First-principles data

TaTiVC3 [P3m1], neutral titanium vacancy, 24-site supercell, all Δμ = 0 relative to the elemental phases | DFT-LDA (remark: doubtful: it includes the strain energy of another functional's geometry) | defect formation energy 7.33 eV
SnRh2Y [P63/mmc], neutral tin vacancy, 32-site supercell, all Δμ = 0 relative to the elemental phases | r²SCAN+SOC (remark: doubtful: it includes the strain energy of another functional's geometry) | defect formation energy 3.62 eV
Al6P4AsSb [Pm], neutral P vacancy (site 2 of 4), 48-atom cell, from the pure elements | SCAN+rVV10 (remark: doubtful: it includes the strain energy of another functional's geometry) | defect formation energy 4.65 eV
WVNb2C3 [R3m], neutral niobium self-interstitial, 28-site supercell, all Δμ = 0 relative to the elemental phases | GGA-PBEsol (remark: doubtful: a label or description may not fit the structure that was computed) | defect formation energy 4.30 eV
Mo3Ta [P4/mmm], neutral molybdenum vacancy (site 4 of 4), supercell of 32 atoms, under tantalum-rich conditions | optPBE-vdW (remark: doubtful: it includes the strain energy of another functional's geometry) | defect formation energy 2.95 eV
Ca2NCl [P63/mmc], neutral nitrogen vacancy, 32-site supercell, all Δμ = 0 relative to the elemental phases | DFT-LDA (remark: doubtful: it includes the strain energy of another functional's geometry) | defect formation energy 4.34 eV
Al4CN2O [I-42m], neutral nitrogen vacancy, 40-site supercell, all Δμ = 0 relative to the elemental phases | GGA-PBEsol (remark: doubtful) | defect formation energy 5.22 eV
Ga2NiSc6 [P-62m], neutral nickel on the scandium site (13-fold site), 27-site supercell, all Δμ = 0 relative to the elemental phases | r2SCAN meta-GGA (remark: doubtful) | defect formation energy 1.25 eV
cubic Al3Zr, neutral zirconium vacancy, supercell of 32 atoms, under aluminum-rich conditions | r2SCAN meta-GGA | defect formation energy -0.22 eV
Ta3ZrC4 [R-3m], neutral zirconium vacancy, 32-site supercell, all Δμ = 0 relative to the elemental phases | DFT-LDA (remark: doubtful: it includes the strain energy of another functional's geometry) | defect formation energy 6.91 eV
NbTi3ZrN5 [R3m], neutral niobium on the titanium site (site 1 of 3), 40-site supercell, all Δμ = 0 relative to the elemental phases | HSE06 hybrid DFT (remark: doubtful: it includes the strain energy of another functional's geometry) | defect formation energy 1.28 eV
Zn2Mg7Ca3 [C2/m], neutral hydrogen interstitial, 36-site supercell, all Δμ = 0 relative to the elemental phases | DFT-LDA (remark: doubtful: it includes the strain energy of another functional's geometry) | defect formation energy -0.53 eV
KPO2H2 [C2/c], neutral hydrogen vacancy, 24-site supercell, all Δμ = 0 relative to the elemental phases | r2SCAN meta-GGA | defect formation energy 1.44 eV
Sn3Y10Te3 [P-62m], neutral tin on the tellurium site, 32-site supercell, all Δμ = 0 relative to the elemental phases | PET-OMat-S (machine-learned potential) | defect formation energy 0.53 eV
Ge3Si [Pmc21], neutral germanium vacancy (site 2 of 3), supercell of 32 atoms, under germanium-rich conditions | r2SCAN meta-GGA (remark: doubtful: a label or description may not fit the structure that was computed) | defect formation energy 2.97 eV
Pt2S2SeTe [P3m1], neutral H interstitial, 36-atom cell, from the pure elements | HSE06+D3(BJ) (remark: doubtful: it includes the strain energy of another functional's geometry) | defect formation energy 0.48 eV